DFT results

Formula, Space group, Case, Method, Remark, Result
rhombohedral Al2 Nb1 Ni4 Ti1, "R-3m, no. 166", -, DFT (PBE), -, atomic volume 13.2 Å³ per atom
1T-tin diselenide, -, (0001) plane strained biaxially by +3%, PBE+D3(BJ), -, lowest zone-center optical phonon frequency (negative if imaginary) 129.1 cm-1
monoclinic B4 N3 P1, "Cm, no. 8", (001) plane strained biaxially by -0.75%, DFT (PBEsol), -, m_h* (harmonic average over directions) 0.330 mₑ; energy relative to the unstrained structure 1.799 meV/atom; avg. in-plane stress (+ = tension) -5.196 GPa
hexagonal ordered Na0.5Li0.5BaAs, "P-62m, no. 189", -, DFT (r2SCAN), doubtful: it includes the strain energy of another functional's geometry, formation energy per atom -1.08 eV atom⁻¹
TaNbN2, Imm2, -, SCAN, doubtful, "near-Fermi-level density of states (DOS, window half-width ≈ 0.2 eV) 0.045 states/eV per atom"
RuCo2PtAl4, Cmmm, -0.5% biaxial strain in the (001) plane, DFT (LDA), -, atomic volume 12.1 Å³ per atom
ordered MoSe0.5Te1.5, -, "2D sheet, uniaxial Δa/a_0 = -1%, with a the shortest lattice vector", DFT (PBEsol), doubtful, conduction band minimum below the vacuum level 3.96 eV
trigonal N2 W1 Zr1, "P-3m1, no. 164", -, SevenNet-l3i5 (machine-learned potential), without LO-TO splitting, top zone-centre optical mode 529 cm-1